Computed values

The (110) surface of CaMnPF (space group P4/nmm) was studied in r2SCAN (remark: may be polar), where its surface energy per unit area equals 1.7 J m-2.
Within r2SCAN, SrCa₂Zn₂ (space group Cmmm, #65) is found to have a volume of 32 A^3/atom.
Within r2SCAN, the (001) surface of Ta4N5 (space group I4/m) is found to have a work function φ of 2.9 eV.
Within r2SCAN, the Li₅MgIn₂(101̄4) surface (space group R3̄m, #166) is found to have a surface energy per unit area of 0.7 J m-2.
Y₃Pd₃Sb₄ (space group I4̄3d, #220) was studied in r2SCAN+rVV10, with independent particles, where its k_film(365 nm) equals 2.54 and its film refractive index at 365 nm equals 3.31.
Within r2SCAN, La2B3C2 (space group Cmmm) is found to have a density ρ of 5.61 g/cm3, a formation energy ΔE_cp relative to the most competing phases of 46 meV/atom and a total density of states (TDOS) at E_F of 0.35 per eV per atom.
Nb₄H₃Se₂S₆ (space group P6̄m2, #187) was studied in r2SCAN+rVV10 (remark: the magnetic order is undecided), where its net magnetic moment μ equals 0.1 μB/atom.
Within Boltzmann equation in r2SCAN, Ba₂Bi₂O₅ (space group P2₁/c, #14) is found to have a proportion of κ_L due to wave-like phonon tunnelling at room temperature (Boltzmann equation, r2SCAN) of 31.84 %, a κ_ph anisotropy (most conductive over least conductive direction) at room temperature in r2SCAN of 1.58, a κ_lat along the lowest-conductivity axis (T = 300 K, r²SCAN) of 1.02 W/(m·K), a r2SCAN average phonon linewidth-to-frequency ratio at room temperature of 6.4 % and a lattice thermal conductivity (κ_xx + κ_yy + κ_zz)/3 at room temperature (r2SCAN, BTE) of 1.30 W/(m·K).